DFT results

compound; space group; case; theory; remark; substitution energy E_sub [eV]
ScRuAl5; P4/mmm; Co substituting for Ru, 1 in 4; PET-OMat-S (machine-learned potential); -; 0.20
orthorhombic AuK2P; Cmcm; Hg-for-Au substitution (HgAu), 1 in 8; SCAN; doubtful: it includes the strain energy of another functional's geometry; 1.49
monoclinic CdCu2GeSe3Te; Cm; P-for-Te substitution (PTe), 1 in 4; optPBE-vdW; doubtful: it includes the strain energy of another functional's geometry; 0.43
rhombohedral Al8HfSc3; R3m; Mg-for-Sc substitution (MgSc) (next to 12 Al, 1 Hf and 3 Sc), 1 in 12; r2SCAN meta-GGA; -; 1.64
KNaGdTaO5; P4/nmm; S substituting for O (4-fold site), 1 in 20; SevenNet-l3i5 (machine-learned potential); -; 3.03
trigonal SnNbS2Se2; P-3m1; vanadium-for-Sn substitution, 1 in 4; MACE-MPA-0 (machine-learned potential); doubtful: it includes the strain energy of another functional's geometry; -1.11
NiAs-type TiSe; P63/mmc; Mg substituting for Ti, 1 in 18; HSE06 hybrid DFT; doubtful: it includes the strain energy of another functional's geometry; 0.91
monoclinic Ru2O5; C2/c; C-for-O substitution (CO) (site 3 of 3), 1 in 20; r2SCAN meta-GGA; -; 4.42
rhombohedral Sc8As3SeS4; R-3m; P-for-As substitution (PAs), 1 in 6; PET-OMat-S (machine-learned potential); -; -0.43
monoclinic RbSb; P21/c; Si-for-Sb substitution (SiSb) (8-fold site), 1 in 16; DFT-LDA; doubtful: it includes the strain energy of another functional's geometry; 1.47
rock-salt InSe; Fm-3m; Lu substituting for In, 1 in 16; r2SCAN meta-GGA; doubtful; -2.95
Mg2NiBr6; C2/m; Te substituting for Br (next to 2 Mg and 1 Ni), 1 in 18; r2SCAN meta-GGA; doubtful: it includes the strain energy of another functional's geometry; 2.78
Ga7N2P2As3; P1; O substituting for N (site 2 of 2), 1 in 4; r2SCAN meta-GGA; doubtful; -1.80
rhombohedral Sc4Y3N7; R-3m; Ti-for-Y substitution (TiY) (site 1 of 2), 1 in 9; SCAN+rVV10; doubtful: it includes the strain energy of another functional's geometry; 0.18
Mg3Nb2O8; C2/m; Cl substituting for O (next to 1 Nb), 1 in 16; TM; doubtful: it includes the strain energy of another functional's geometry; 3.16
tetragonal Pd12ZrSc3; P4/mmm; Ti-for-Sc substitution (TiSc) (site 2 of 2), 1 in 6; r2SCAN meta-GGA; -; 0.77
cubic SnGaNi; F-43m; In-for-Ga substitution (InGa), 1 in 8; HSE06 hybrid DFT; -; 0.33
CrB-type NiB; -; P-for-B substitution (PB), 1 in 12; DFT (PBEsol); -; 1.50
CsCu3S2; P-3m1; Se substituting for S, 1 in 12; DFT (PBEsol); -; 0.40
hexagonal Ni7Ta; P-6m2; Cu-for-Ni substitution (CuNi) (site 1 of 3), 1 in 21; r2SCAN meta-GGA; -; -0.11
monoclinic La2CaSe4; P2/m; Ag-for-Ca substitution (AgCa), 1 in 4; r2SCAN+rVV10; -; 5.31
Cd4HgSeTe4; Cm; V substituting for Cd (site 4 of 4), 1 in 12; DFT-LDA; doubtful: it includes the strain energy of another functional's geometry; 1.59
rocksalt NbC; -; Sb-for-Nb substitution (SbNb), 1 in 16; r2SCAN+SOC; -; 6.15
FeIr3; P4/mmm; Cd substituting for Ir (site 1 of 2), 1 in 24; DFT-LDA; doubtful: it includes the strain energy of another functional's geometry; 1.01
rutile GeO2; -; Ta-for-Ge substitution (TaGe), 1 in 8; r2SCAN+D3(BJ)-ATM; -; -2.17
orthorhombic V2CaO5; Pmmn; S-for-O substitution (S_O) (next to 1 V), 1 in 20; r2SCAN meta-GGA; not the ground state; 3.20
CdF2; P42/mnm; In substituting for Cd, 1 in 8; vdW-DF2; doubtful: it includes the strain energy of another functional's geometry; 0.31
tetragonal scheelite BiVO4; I41/a; Zn substituting for Bi, 1 in 4; BEEF-vdW; -; 2.55
hexagonal SiO2; P6322; Au-for-Si substitution (AuSi), 1 in 12; MACE-MPA-0+D3(BJ) (machine-learned potential); -; 12.13
stannite Cu2CdGeSe4; I-42m; Ru substituting for Cd, 1 in 4; r2SCAN+SOC; -; 2.42
tetragonal RhRuBa2Ge2; P-4m2; Pt-for-Rh substitution (PtRh), 1 in 4; PET-OMat-S (machine-learned potential); -; -0.14
melilite-type MgBa2Ge2O7; -; Cl-for-O substitution (ClO) (next to 1 Ge), 1 in 14; r2SCAN+D3(BJ); doubtful: it includes the strain energy of another functional's geometry; 3.27